DFT results

Within r²SCAN+rVV10, tin substituting for boron (3-fold site) in alpha-BiB3O6 (C2, no. 5) (1/12 substitution) is found to have a net spin moment of the cell of 1 μB and a largest spin moment on one atom of 0.086 μB.
Within DFT-PBEsol, a neutral silicon vacancy in low cristobalite (SiO2) (cell size N_atoms = 24) is found to have a net spin moment of the cell of 4 μB.
Within DFT-PBE, a neutral nitrogen interstitial in tetragonal AlN (I4/mmm, no. 139) (32-atom simulation cell, -2% equibiaxial strain parallel to (001)) is found to have a net spin moment of the cell of 1 μB and a largest spin moment on one atom of 0.126 μB.
A neutral lanthanum vacancy in orthorhombic CsLaZnTe3 (Cmcm, no. 63) (cell size N_atoms = 36) was studied in DFT-PBE (remark: doubtful: the moment doesn't fit the electron count, so bands are partly filled on this k-mesh), where its net spin moment of the cell equals 2.013 μB and its largest spin moment on one atom equals 0.213 μB.
Within DFT-HSE06, sulfur substituting for bromine in trigonal H2Cd2O2BrCl (P3m1, no. 156) (25% S-doped) (remark: doubtful) is found to have a net spin moment of the cell of 1 μB and a largest spin moment on one atom of 0.538 μB.
A neutral indium vacancy in a sheet of BiInSe3 (cell size N_atoms = 35) was studied in DFT-PBEsol (remark: doubtful: the moment doesn't fit the electron count, so bands are partly filled on this k-mesh), where its net spin moment of the cell equals 2.497 μB and its largest spin moment on one atom equals 0.307 μB.
A neutral carbon vacancy (site 5 of 6) in monoclinic SnSi5C6 (Cm, no. 8) (cell size N_atoms = 24) was studied in DFT-PBEsol (remark: doubtful), where its net spin moment of the cell equals 0.179 μB and its largest spin moment on one atom equals 0.032 μB.
Within PBE+D3(BJ), indium substituting for zirconium in trigonal HfZrSnSe6 (P3m1, no. 156) (1/4 substitution) (remark: doubtful) is found to have a net spin moment of the cell of 0.156 μB and a largest spin moment on one atom of 0.008 μB.
Within r²SCAN0, a neutral gallium interstitial in trigonal Cu2ScGaO4 (P-3m1, no. 164) (cell size N_atoms = 32) (remark: doubtful) is found to have a net spin moment of the cell of 0.500 μB and a largest spin moment on one atom of 0.098 μB.
Within DFT-PBE, nitrogen substituting for oxygen (3-fold site) in rhombohedral LaSc2RuO6 (R3, no. 146) (1/24 substitution) is found to have a net spin moment of the cell of 5 μB and a largest spin moment on one atom of 1.162 μB.
Selenium substituting for bromine in monoclinic CdSbS2Br (C2/m, no. 12) (25% Se-doped) was studied in DFT (LDA), where its net spin moment of the cell equals 0.998 μB and its largest spin moment on one atom equals 0.303 μB.
Ge substituting for P (site 2 of 2) in Al4P3As (P-4m2) (under +1.5% of biaxial strain in the (001) plane, 1 in 12) was studied in BLYP (remark: doubtful), where its net spin moment of the cell equals 0.296 μB and its largest spin moment on one atom equals 0.070 μB.